## zinc-blende AlAs [F4̄3m], point defect O_As, charge -1, atom: As with 4 Al at 2.45 to 2.86 Å, 3.4 Å from the defect
PBEsol ΔSCF on r²SCAN geometries results
remark: such values missed their lab check
As 3d core-level shift relative to the perfect crystal: -0.56 eV

## fragmentation of gaseous GaF(OH)₂ into GaF(OH) and OH⁻ upon electron capture
PBE0-D3(BJ)//ωB97X-D3(BJ) results
remark: not checked against measurements
minimum energy thermochemically required for the reaction at 0 K: 2.54 eV

## a-SiO₂ with an OH site density of 4.1 sites/nm², MoO2Cl2 adsorbed on a full inhibitor layer of pinacolborane (bound by HBpin + H* → BC6H12O2* + H2; 2.8 per nm²), 1.45 nm² periodic slab model
transition-state theory on ωB97M-V//r²SCAN+rVV10 results
remark: not checked against measurements; one patch of a glass that a learned potential made; the reference layer relaxed to a lower form; the slab has a lower form; with estimated vibrations
decadic logarithm of the molecular desorption rate constant in s⁻¹ at 250 °C: 12.9

## fluorinated m-HfO₂(1̄11) with 18.3 F/nm², reaction Hf* + F* + CF3COOH(g) → Hf(CF3COO)* + HF(g) at a top Hf atom (originally bonded to already come out onto the surface, 6.3 Å from its site, and has 6 F), rebuilt surface, 1.31 nm² simulation cell
ωB97M-V//r²SCAN+rVV10 results
remark: not checked against measurements; the surface has many rebuilt forms, and lower ones may exist; the surface is metastable, as it has a lower form
ligand uptake energy (negative = exothermic): -0.14 eV

## AlCl₃ in the solid state, structure: layered, space group: C2/m, formula units per primitive cell: 2
rev-vdW-DF2 results
remark: this method missed its lab check on differences between like compounds; melting and decomposition are ignored; this functional's sublimation energies depend on the pseudopotentials
decadic logarithm of the saturation pressure p_sat in Pa at 25 °C: -4.3
decadic logarithm of the saturation pressure p_sat in Pa at 100 °C: 0.2
decadic logarithm of the saturation pressure p_sat in Pa at 150 °C: 2.3
decadic logarithm of the saturation pressure p_sat in Pa at 200 °C: 4.0
sublimation temperature at 1 Torr vapor pressure: 418 K

## beta-Ga2O3 [C2/m], interstitial N, charge 0, at a 3-fold site of O, C1 symmetry, local vibrational mode: the only one, mainly a stretch of O-N
HSE06 at r²SCAN's lattice results
remark: its lab check passed, but had no case like this
wave number within the harmonic approximation: 1339 cm^-1

## isolated Ir atom on free-standing monolayer 1H-MoS₂ stretched biaxially by 6%, with two closest-spaced S vacancies on opposite faces, at the top of the penetration barrier
r²SCAN+rVV10 results
perpendicular distance from the mid-plane of the sheet: 0.00 Å
q_Bader(Ir): -0.76 e
m_Hirshfeld(Ir): 0.04 μ_B
M_tot: 3 μ_B
minimum Ir–Mo distance: 2.37 Å
E_def(sheet): 0.61 eV

## bare rutile SnO2(110), ordered monolayer of the thiol C12H26S (R-SH → RS* + H*, R = dodecyl, H* on a surface anion), coverage 4.66 molecules nm⁻², 2 per surface cell
rev-vdW-DF2 results
remark: not checked against measurements; sensitive to the slab's thickness; the slab's gap closes, so charge may pass between its sides
energy of reaction per attached molecule starting from the unfunctionalised substrate and the gas (negative if downhill): -2.14 eV
ΔE_rxn per unit area (vs uncoated surface + gas, negative if exothermic): -10.0 eV/nm²

## single Ru adatom on the Ru_0.75Ta_0.25 surface alloy on Ru(0001) (alloyed in the top layer only)
r²SCAN+rVV10 results
remark: functionals disagree on its spin; the added element's arrangement is assumed
nearest-neighbor Ru distance at the saddle point of the minimum-barrier hop: 2.35 Å
perpendicular height at the transition state for the most favourable hop, referenced to the clean surface's highest atom: 1.84 Å
net atomic charge from Bader analysis at the saddle of the easiest hop: -0.26 e
magnitude of the adatom's Hirshfeld magnetic moment (spin only) at the easiest hop's transition state: 1.23 μ_B

## rhombohedral GaInZnO₄ [R3m], modeled as an ordered crystal
HSE06 results
on-site spring constant k_min of gallium in the most compliant direction: 17.1 eV/Å²
intermediate principal value of the onsite force-constant tensor Φ_ii of the gallium atom: 20.3 eV/Å²
largest eigenvalue of the on-site force-constant matrix of Ga: 20.3 eV/Å²

## gaseous CH2C(NH2)NH2, 10 Pa in 100 Pa N₂
unimolecular rate theory on r²SCAN-D4//PBE0-D3(BJ) results
remark: the same calculation in ωB97M-V missed its lab check on main-group rates; faster routes may be missing
log10 of the upper limit to the total single-step unimolecular decomposition rate in s⁻¹ at 100 °C: -30.1
log10 of the upper limit to the total single-step unimolecular decomposition rate in s⁻¹ at 200 °C: -20.1
log10 of the upper limit to the total single-step unimolecular decomposition rate in s⁻¹ at 300 °C: -13.6
log10 of the upper limit to the total single-step unimolecular decomposition rate in s⁻¹ at 400 °C: -9.0
temperature at which the upper bound on the total single-step unimolecular decomposition rate constant reaches 0.01 s⁻¹: 645 °C

## clean (111) surface of iridium, surface Ir atom (bonded to 9 Ir, and to N of the adsorbate; 0.1 Å above the adsorbate-free surface's top heavy atom) beside intact adsorbed NMe3, surface concentration Γ = 0.98 nm⁻²
RPBE ΔSCF on r²SCAN+rVV10 geometries results
remark: its lab check passed, but had no case like this
Ir 4f7/2 XPS peak position on a Fermi-referenced binding-energy scale calibrated with one measured line: 60.61 eV
binding energy offset of the iridium 4f7/2 photoemission peak from the substrate's own peak: -0.19 eV

## gas-phase dissociative ionization e⁻ + ZnHEt → ZnH + C2H5⁺ + 2 e⁻
CCSD(T)//ωB97X-D3(BJ) results
remark: not checked against measurements
minimum energy thermochemically required for the reaction at 0 K: 11.10 eV

## cubic Al [Fm3̄m], (111) cleavage through a layer of substitutional Si on Al sites, Si areal density 3.63 nm⁻², i.e. 1 per 4 in-plane primitive cells, uncharged cell, interlayer spacing 2.30 Å at the cut
RPBE on rescaled r²SCAN geometries results
remark: not checked against measurements
relaxed cleavage energy (sum over both faces): 1.456 J m-2

## AlN(0001), with NH2 on three in four of the top Al atoms and NH3 on the rest, reaction N-H* + SiMe2(NMe2)2 → N-SiMe2(NMe2)* + HNMe2 (SiMe2(NMe2)2 = bis(dimethylamino)dimethylsilane), 1.00 nm² cell, gas at 10 Pa
transition-state theory on rev-vdW-DF2//r²SCAN+rVV10 results
remark: this method missed its lab check on sticking probabilities; includes a surface proton's move; the polar slab has an unscreened field
log10 of the reverse rate constant in s⁻¹ at 250 °C: -5.1

## gas-phase reaction CH3CH2SH + Si(NH2)4 → NH3 + Si(NH2)3(SCH2CH3), second reactant: a molecular model of an amino group; surface modeled: silicon nitride
PBE0-D3(BJ)//ωB97X-D3(BJ) results
remark: not checked against measurements
298 K reaction enthalpy: 1.7 kJ mol⁻¹

## aqueous cleavage of the Si-C bond of Si(OH)3-CH2SiH3 (a cluster model of SiC or SiCO) by water (helped by ethylenediamine), 1 M etchant, 3 more waters treated explicitly, associative channel
B3LYP-D4/C-PCM results
remark: this method missed its lab check
Gibbs free energy increase at 25 °C between the two points that define the ωB97M-V barrier: 127.5 kJ mol⁻¹

## Al₂O₃ (amorphous, 7.2 surface OH per nm²), C atom (in CH2O; bonded to 2 H and O, and to O of the surface) of reacted HCHO (turned into CH3O2 (with OH from the slab, on Al)), surface concentration Γ = 0.90 nm⁻²
r²SCAN+rVV10 results
remark: one small patch, and a learned potential made the glass; the surface is metastable, as it has a lower form; other products may be lower
d(C–H): 1.10 Å
d(C–O): 1.37 Å
C(adsorbate)-O(surface) bond distance: 1.45 Å
height z (z = 0 at the top heavy atom of the adsorbate-free surface): 0.0 Å

## NH₂/NH-terminated amorphous Si₃N₄ (4.3 NH₂/nm², 4.3 NH/nm²), reaction C5H9O2* + H* → tBuCOOH at a full inhibitor layer of pivalic acid (bound by tBuCOOH + NH2* → C5H9O2* + NH3; 3.4 per nm²), 1.16 nm² periodic slab model
transition-state theory on HSE06-D3(BJ)//r²SCAN+rVV10 results
remark: r2SCAN+rVV10 missed its lab check on layers' densities and losses; a higher saddle may lie on the way; its edge-sharing tetrahedra may be unusually reactive; one patch of a glass that a learned potential made; the slab has a lower form
Arrhenius activation energy E_a,f of the forward step, T = 250 °C: 3.14 eV
decadic logarithm of the rate constant for the forward step in s⁻¹ at 250 °C: -16.7
log10 of the reverse rate constant in s⁻¹ at 250 °C: -0.2

## zinc-blende GaAs [F-43m], H on As's site, charge -2, H relaxed off the site, like an interstitial beside a vacancy, no free-carrier scattering, 1e20 defects/cm³
PBEsol (partly with r²SCAN force constants) + T-matrix and Boltzmann transport results
remark: the same calculation in r2SCAN missed its lab check on dopants that give free carriers; the defect's scattering is probably a little low; from a small supercell, whose images affect the defect strongly; rough, as an atom is too loosely held to be harmonic; rough, as it relaxed to another structure than r2SCAN's; that move may be an artifact of one k-point; rough, as its distortion may be an artifact of one k-point
average inverse relaxation time for phonon-defect scattering at 0.5 THz (force-constant change ΔK only): 77 ns⁻¹
average inverse relaxation time for phonon-defect scattering at 1 THz (force-constant change ΔK only): 31 ns⁻¹
average inverse relaxation time for phonon-defect scattering at 1.5 THz (force-constant change ΔK only): 61 ns⁻¹
average inverse relaxation time for phonon-defect scattering at 2 THz (force-constant change ΔK only): 84 ns⁻¹
average inverse relaxation time for phonon-defect scattering at 3 THz (force-constant change ΔK only): 84 ns⁻¹
average inverse relaxation time for phonon-defect scattering at 4 THz (force-constant change ΔK only): 220 ns⁻¹

## the reaction Ti(NH2)(HI)I* → Ti(NH2)I* + HI* on N/Ti-terminated TiN(100)
harmonic transition-state theory on RPBE//rev-vdW-DF2 results
log10 k_f(200 °C) in s⁻¹: 11.2
log10 k_f(300 °C) in s⁻¹: 11.6
log10 k_f(400 °C) in s⁻¹: 11.7
base-10 logarithm of the per-site reverse rate constant in s⁻¹ at 300 °C and unit coverages: 12.9

## clean (110) surface of tungsten, surface W atom (bonded to 10 W, and to O of the adsorbate; level with the adsorbate-free surface's top heavy atom; one of 3 alike) beside the adsorbed product of the step MoO2Cl2 → MoOCl2* + O*, surface concentration Γ = 0.88 nm⁻²
r²SCAN on r²SCAN+rVV10 geometries results
remark: the product may have lower forms
Bader atomic charge q(W) in the electronic ground state: 0.32 e
final-state Bader charge of W, including the core-hole charge: -0.23 e
difference between the highest and lowest initial-state W 4f7/2 shifts of like atoms: 0.41 eV

## cubic AlRh [Pm3̄m], freestanding nanowire (growth direction [100], diameter 1.46 nm), modeled as a periodic Al₁₉Rh₁₉ cell of 38 atoms
RPBE on rescaled r²SCAN geometries results
remark: this method missed its lab check on elements' work functions
work function Φ: 4.05 eV

## gaseous (SiF3)2O⁻, doublet, anion of: hexafluorodisiloxane
ωB97X-D3(BJ) results
remark: the ion is at best metastable
zero-point energy: 0.607 eV

## bare Mo(110), reaction [C4H9S]* + Mo(CO)6 → [C4H9S]Mo(CO)5* + CO at a full inhibitor layer of butanethiol (bound by BuSH → C4H9S* + ½ H2; 5.9 per nm²), 1.54 nm² cell, gas at 10 Pa
transition-state theory on rev-vdW-DF2//r²SCAN+rVV10 results
remark: not checked against measurements; a structure isn't fully relaxed; from a constrained structure, not a true saddle; the final products' energy is unknown; with estimated vibrations
log10 of net reaction events per site per second at 150 °C, disregarding competing reactions: -60.9
log10 of net reaction events per site per second at 250 °C, disregarding competing reactions: -49.7
log10 of net reaction events per site per second at 350 °C, disregarding competing reactions: -42.0

## aqueous cleavage of the Si-O bond of Si(OH)2-O in the ring Si(OH)2O(SiH2O)4 (a cluster model of SiO2) by HF with H3O⁺, with 3 extra water molecules treated explicitly, 1 mol L⁻¹ preassembled etchant, via an associative pathway
PBE0-D3(BJ)/SMD//B3LYP-D4 results
remark: this method missed its lab check; the change with temperature is unreliable
log10 of the per-bond transition state theory rate in s⁻¹ at 80 °C with 1 M preformed etchant complex: 1.3

## Pt(MeCp)Me3 adsorbed on bare Ge(100), with buckled dimers (p(2×2)), coverage 0.78 per nm², reacted: split into PtC8H13 (on Ge) and CH3 (on Ge), 1 Pt-C bond opened
ωB97M-V//r²SCAN+rVV10 results
remark: the same calculation in r2SCAN+rVV10 missed its lab check; other products may be lower
ΔE_ads, reactive, from the gas phase (exothermic < 0): -2.93 eV

## cubic HfN [Fm3̄m], Mn diffusion via vacancies, substituting for N, as a complex with a vacant N site
optB86b-vdW on r²SCAN geometries results
remark: not checked against measurements; activation energies built on it missed their lab check
migration energy for three-dimensional diffusion: 2.45 eV
energy of the highest solute–vacancy exchange transition state above the lowest-energy solute–vacancy pair: 1.73 eV

## a-C:H with a hydrogen content of 36 at.% (simulation cell C₉₆H₅₄), one Cl2 molecule, site of lowest insertion energy in one supercell, nearest atom of the unperturbed glass 1.66 Å from its center, tightest contact Cl–H 1.93 Å, thermal motion neglected
r²SCAN+rVV10 results
remark: the glass is a bond-switching model; for the intact gas, which may also react with the glass
net Bader charge on the molecule: -0.10 e
intramolecular bond length: 1.978 Å
maximum atomic displacement of the glass: 0.99 Å
host strain energy: 1.56 eV

## the gas-phase reaction Ba(OiPr)2 → BaH(OiPr) + Me2CO
CCSD(T)//PBE0-D3(BJ) results
remark: not checked against measurements
ΔH_298K for the reaction: 219.5 kJ mol⁻¹

## COH(a) → OH(a) + C(a) on the copper (111) surface
rev-vdW-DF2 results
d(C–O) at the transition state for the bond being cleaved: 2.37 Å
absolute value of the transition-state imaginary frequency, frozen slab: 179 cm^-1
total net Bader charge of the adsorbed species in the TS geometry: -0.99 e
E_ZPE(TS) − E_ZPE(IS): -0.07 eV

## the reaction RhH(CO)2* → Rh(CO)2* + H* on Rh(111)
r²SCAN+rVV10//rev-vdW-DF2 results
remark: this method puts whole depositions too far uphill; the slab's lower magnetic state isn't used
energy change of the surface reaction, each species adsorbed on its own: -0.15 eV